Compound, System, Theory, Remark, Result
the gas-phase ligand exchange MoF5 + SiH2Cl2 → MoClF4 + SiH2ClF, -, CCSD(T)//ωB97X-D3(BJ), not checked against measurements, enthalpy of reaction at 298 K -55.4 kJ mol⁻¹
gas-phase reaction SnH3Ph → SnH2 + C6H6, -, PBE0-D3(BJ), not checked against measurements, reaction enthalpy at 298 K 59.7 kJ mol⁻¹; molar reaction entropy Δ_rS_m at 298 K and 1 bar 118 J/(mol K)
gas-phase reaction BiH2(vinyl) → BiH3 + C2H2, -, ωB97M(2)//PBE0-D3(BJ), not checked against measurements, reaction enthalpy at 298 K 142.2 kJ mol⁻¹
the gas-phase reaction Ru(C6H6)(chd) + Si(O)(OSiH3)3 → Ru(cyclo[CH2CHCHCHCHCH])(C6H6) + Si(OH)(OSiH3)3, "second reactant: a molecular model of a non-bridging oxygen, which is an Si-O radical; surface modeled: silica; chd: 1,3-cyclohexadiene", ωB97M-V//ωB97X-D3(BJ), not checked against measurements, enthalpy of reaction at 298 K -154.6 kJ mol⁻¹; Gibbs free energy change for the reaction at 100 °C and 1 bar -153.8 kJ mol⁻¹; Gibbs free energy change for the reaction at 200 °C and 1 bar -154.2 kJ mol⁻¹; Gibbs free energy change for the reaction at 300 °C and 1 bar -154.8 kJ mol⁻¹; Gibbs free energy change for the reaction at 400 °C and 1 bar -155.5 kJ mol⁻¹
gas-phase reaction AlH2Br → AlH + HBr, -, rev-vdW-DF2//PBE0-D3(BJ), the same calculation in ωB97M-V missed its lab check, reaction enthalpy at 298 K 261.6 kJ mol⁻¹
the gas-phase oxidative addition Pt(CH3)2 + H2O → PtH(CH3)2(OH), -, ωB97M-V//ωB97X-D3(BJ), this method missed its lab check on transition metals' reaction enthalpies, enthalpy of reaction at 298 K 6.6 kJ mol⁻¹; Gibbs free energy change for the reaction at 100 °C and 1 bar 59.0 kJ mol⁻¹; Gibbs free energy change for the reaction at 200 °C and 1 bar 73.2 kJ mol⁻¹; Gibbs free energy change for the reaction at 300 °C and 1 bar 87.2 kJ mol⁻¹; Gibbs free energy change for the reaction at 400 °C and 1 bar 101.1 kJ mol⁻¹
gas-phase reaction AsH2(NMe2) → AsH + HNMe2, -, CCSD(T)//PBE0-D3(BJ), not checked against measurements, reaction enthalpy at 298 K 123.9 kJ mol⁻¹
gas-phase insertion pathway from ZrCl4 + SiCl2 to Zr(SiCl3)Cl3, -, CCSD(T)//ωB97X-D3(BJ), the same calculation in ωB97M-V missed its lab check on transition metals' reaction enthalpies; the bond is only partly broken in the product, enthalpy of reaction at 298 K -41.3 kJ mol⁻¹
gas-phase ligand exchange Al(CH3)2Cl + Al(CH3)2Cl → Al(CH3)Cl2 + Al(CH3)3, -, r2SCAN-D4//ωB97X-D3(BJ), not checked against measurements, enthalpy of reaction at 298 K 17.3 kJ mol⁻¹
gas-phase reaction GaH2(SiH3) → GaH + SiH4, -, CCSD(T)//PBE0-D3(BJ), not checked against measurements, reaction enthalpy at 298 K 64.5 kJ mol⁻¹
gas-phase reaction SiH2Me2 + HF → SiH2MeF + CH4, -, CCSD(T)//PBE0-D3(BJ), -, reaction enthalpy at 298 K -138.8 kJ mol⁻¹
gas-phase reaction Ti(CH3CH(CH3)O)4 → Ti(CH3CH(CH3)O)3 + CH3CH(CH3)O, -, PBE0-D3(BJ), not checked against measurements, "reaction enthalpy at 298 K 388.2 kJ mol⁻¹; ΔrS at 298 K, 1 bar 233 J/(mol K)"
gas-phase reaction Zr(nBu)Cl3 → ZrHCl3 + C4H8, C4H8: 1-butene, PBE0-D3(BJ), not checked against measurements, reaction enthalpy at 298 K 148.4 kJ mol⁻¹; molar reaction entropy Δ_rS_m at 298 K and 1 bar 163 J/(mol K)
gas-phase reaction TaCl4(OiPr) → TaCl4(OH) + propene, -, CCSD(T)//PBE0-D3(BJ), not checked against measurements, reaction enthalpy at 298 K 93.2 kJ mol⁻¹
gas-phase reaction TiCl3(NHEt) → TiHCl3 + HN=CHMe, -, ωB97M-V//PBE0-D3(BJ), not checked against measurements, reaction enthalpy at 298 K 211.2 kJ mol⁻¹; G(products) − G(reactants) at 298 K and 1 bar 164 kJ mol⁻¹; G(products) − G(reactants) at 500 K and 1 bar 129 kJ mol⁻¹; G(products) − G(reactants) at 700 K and 1 bar 95 kJ mol⁻¹
gas-phase reaction CH2CHCHCH2 → CH2CHCCH2 + H, -, PBE0-D3(BJ), -, "reaction enthalpy at 298 K 398.1 kJ mol⁻¹; ΔrS at 298 K, 1 bar 129 J/(mol K)"
gas-phase reaction Rh(MeCp)(chd) → Rh(cyclo[CH2CHCHCHCHCH]) + cyclo[C(CH3)CHCH2CHCH], "chd: 1,3-cyclohexadiene", ωB97M-V//PBE0-D3(BJ), not checked against measurements; a ground state's spin is unsure, reaction enthalpy at 298 K 343.4 kJ mol⁻¹
gas-phase reaction Mo(OMe)5 → MoH(OMe)4 + HCHO, -, ωB97M(2)//PBE0-D3(BJ), not checked against measurements, reaction enthalpy at 298 K 198.7 kJ mol⁻¹
gas-phase reaction MoH6 + NH3 → MoH5(NH2) + H2, -, CCSD(T)//PBE0-D3(BJ), not checked against measurements, reaction enthalpy at 298 K -91.8 kJ mol⁻¹
gas-phase protolysis Pt(CH3)2(cod) + N2H4 → Pt(NH2NH)(CH3)(cod) + CH4, "cod: 1,5-cyclooctadiene", ωB97M-V//ωB97X-D3(BJ), this method missed its lab check on transition metals' reaction enthalpies, enthalpy of reaction at 298 K -30.9 kJ mol⁻¹; Gibbs free energy change for the reaction at 100 °C and 1 bar -20.3 kJ mol⁻¹; Gibbs free energy change for the reaction at 200 °C and 1 bar -17.4 kJ mol⁻¹; Gibbs free energy change for the reaction at 300 °C and 1 bar -14.4 kJ mol⁻¹; Gibbs free energy change for the reaction at 400 °C and 1 bar -11.5 kJ mol⁻¹
gas-phase reaction MoO2Br2 + Si(OCH3)(OSiH3)3 → MoO(OSi(OSiH3)3)(CH3O)Br2, second reactant: a molecular model of a methoxy group; surface modeled: silica, ωB97M-V//ωB97X-D3(BJ), not checked against measurements, enthalpy of reaction at 298 K -56.5 kJ mol⁻¹; Gibbs free energy change for the reaction at 100 °C and 1 bar 26.8 kJ mol⁻¹; Gibbs free energy change for the reaction at 200 °C and 1 bar 48.9 kJ mol⁻¹; Gibbs free energy change for the reaction at 300 °C and 1 bar 70.6 kJ mol⁻¹; Gibbs free energy change for the reaction at 400 °C and 1 bar 92.0 kJ mol⁻¹
the gas-phase reaction SiMeCl3 + H2O → SiMeCl2(OH) + HCl, -, CCSD(T)//PBE0-D3(BJ), -, reaction enthalpy at 298 K -18.7 kJ mol⁻¹
the gas-phase ligand exchange RhCl(CO)2 + AlH(CH3)2 → RhH(CO)2 + Al(CH3)2Cl, -, CCSD(T)//ωB97X-D3(BJ), not checked against measurements, enthalpy of reaction at 298 K -88.6 kJ mol⁻¹
gas-phase reaction TeH(SMe) → Te + MeSH, -, ωB97M(2)//PBE0-D3(BJ), not checked against measurements; spin-orbit coupling is treated only roughly, reaction enthalpy at 298 K 119.5 kJ mol⁻¹
gas-phase conversion of TiBr4 to Ti(SiH3)Br3 via silylation by SiH4 with release of HBr, -, ωB97M-V//ωB97X-D3(BJ), not checked against measurements, enthalpy of reaction at 298 K 144.8 kJ mol⁻¹; Gibbs free energy change for the reaction at 100 °C and 1 bar 136.3 kJ mol⁻¹; Gibbs free energy change for the reaction at 200 °C and 1 bar 134.0 kJ mol⁻¹; Gibbs free energy change for the reaction at 300 °C and 1 bar 131.5 kJ mol⁻¹; Gibbs free energy change for the reaction at 400 °C and 1 bar 128.9 kJ mol⁻¹
the gas-phase reaction CH3CHNH → CH3CHN + H, -, ωB97M(2)//PBE0-D3(BJ), -, reaction enthalpy at 298 K 377.2 kJ mol⁻¹
the gas-phase reaction PF3 → PF2 + F, -, CCSD(T)//PBE0-D3(BJ), -, reaction enthalpy at 298 K 546.3 kJ mol⁻¹
gas-phase reaction PtF4 → PtF3 + F, -, RPBE//PBE0-D3(BJ), not checked against measurements; spin-orbit coupling is treated only roughly, reaction enthalpy at 298 K 316.6 kJ mol⁻¹
gas-phase reaction N2H4 → NH2NH + H, -, RPBE//PBE0-D3(BJ), not checked against measurements, reaction enthalpy at 298 K 308.7 kJ mol⁻¹
homogeneous gas reaction in which ScCl3 and Zn(C2H5)2 swap ligands to yield Sc(C2H5)Cl2 and Zn(C2H5)Cl, -, CCSD(T)//ωB97X-D3(BJ), not checked against measurements, enthalpy of reaction at 298 K 39.1 kJ mol⁻¹
the gas-phase ligand exchange MoOF4 + SiH2Cl2 → MoOClF3 + SiH2ClF, -, r2SCAN-D4//ωB97X-D3(BJ), not checked against measurements, enthalpy of reaction at 298 K -24.6 kJ mol⁻¹
the gas-phase ligand exchange TaF5 + SiCl4 → TaClF4 + SiCl3F, -, CCSD(T)//ωB97X-D3(BJ), not checked against measurements, enthalpy of reaction at 298 K -23.8 kJ mol⁻¹